We ran r2SCAN on BaPdP2 (Cmcm) and found that its formation energy is -0.94 eV/atom. When Na2VSiO5 (P4/nmm) is calculated with r2SCAN+U, the calculated least direct gap is 2.31 eV. When phenacite-type Li2MoO4 is calculated with r2SCAN, the density is 3.07 g/cm³, the energy above competing phases is -61 meV/atom and the cohesive energy is 5.20 eV/atom. When it is measured, the density is 3.03 g/cm³ (single crystal). We ran HSE06 on Na3TlAg2O6 (C2/m) and found that its calculated least direct gap is 2.29 eV. We ran PBE on delafossite AgAlO2 (R-3m) and found that its net magnetic moment is 0.00 μB/atom. When HgMn3Te4 (I-42m) is calculated with HSE06, the calculated least direct gap is 2.11 eV. We ran r2SCAN+U fit to orders, mean field on Mn2O3 (Pbcn) (transition: Néel) and found that its mean-field Néel temperature by the fit to orders is 158 K. When FrCuCl3 (I4/mcm) is calculated with r2SCAN+rVV10, the volume is 26.3 Å³/atom. When NdPt2 (Fd-3m) is calculated with PBE, the density is 14.92 g/cm³, the energy above competing phases is -58 meV/atom and the states at Fermi level is 0.32 per eV per atom. When K3Bi2 (C2/c) is calculated with r2SCAN+rVV10, the formation energy is -0.47 eV/atom. When YPt5 (F-43m) is calculated with r2SCAN, the density is 16.96 g/cm³, the energy above competing phases is 70 meV/atom, the cohesive energy is 6.09 eV/atom and the states at Fermi level is 0.85 per eV per atom. We ran r2SCAN+rVV10 on Co2O(PO4) (C2/c) and found that its density is 4.48 g/cm³ and its cohesive energy is 5.28 eV/atom.